SbTaO4 in Pnna, W substituting for Ta, 1 in 8 / r2SCAN / calculated widest gap near the Fermi level: 2.309 eV / calculated gap between filled and empty levels: 0.194 eV [experimental value: undoped SbTaO4 (phase not stated): band gap 3.7 eV (powder)]
orthorhombic AlInPSb in P222_1, point defect As_Sb, 6.25% As / LC-ωPBE (remark: doubtful: differences from other cells or methods may come from unequal k-meshes, smearings or other settings) / calculated widest gap near the Fermi level: 5.396 eV / calculated gap between filled and empty levels: 5.396 eV
monoclinic S4Se3Zn7 in Cm, neutral point defect V_S (site 1 of 4), 28-atom cell / HSE06 / calculated widest gap near the Fermi level: 2.772 eV / calculated gap between filled and empty levels: 2.772 eV
rhombohedral MgPbSe2 in R3m, point defect Al_Mg, 1 in 7 / HSE06 / calculated widest gap near the Fermi level: 0.629 eV / calculated gap between filled and empty levels: 0.000 eV
monoclinic Al2In5NP6 in Cm, point defect Cd_In (site 1 of 5), 6.67% Cd / r2SCAN / calculated widest gap near the Fermi level: 0.906 eV / calculated gap between filled and empty levels: 0.000 eV
trigonal Mg3Se4Te2Zn3 in P3m1, point defect Sb_Te (site 1 of 2), 1 in 6 / LDA (remark: doubtful: the moment doesn't fit the electron count, so bands are partly filled on this k-mesh) / calculated widest gap near the Fermi level: 0.270 eV / calculated gap between filled and empty levels: 0.000 eV
tetragonal AlGa4Sb5 in I-4 / HSE06 / calculated widest gap near the Fermi level: 1.032 eV / calculated gap between filled and empty levels: 1.032 eV [experimental value: Al0.2Ga0.8Sb (alloy, F-43m): band gap 0.94 eV (300 K, cast ingot, p-type 8.6e17 to 2.8e18 cm-3, optical)]
triclinic BeHg2Te3 in P1, point defect Al_Hg (site 2 of 4), 1 in 8 / HSE06 / calculated widest gap near the Fermi level: 0.818 eV / calculated gap between filled and empty levels: 0.000 eV
trigonal Bi4Mg5Sr in P-3m1, neutral point defect V_Bi (4-fold site), 40-atom cell / LDA / calculated widest gap near the Fermi level: 0.282 eV / calculated gap between filled and empty levels: 0.000 eV
BiAlO3 in P4mm, Sb substituting for Bi, 1 in 8 / HSE06 / calculated widest gap near the Fermi level: 2.698 eV / calculated gap between filled and empty levels: 2.698 eV
zircon-type GdO4V, point defect Zr_Gd, 1 in 6 / vdW-DF2 / calculated widest gap near the Fermi level: 2.868 eV / calculated gap between filled and empty levels: 0.000 eV
monoclinic AgO3Te in P2_1/m, point defect Zn_Ag (3-fold site), 25% Zn / PBEsol / calculated widest gap near the Fermi level: 0.777 eV / calculated gap between filled and empty levels: 0.000 eV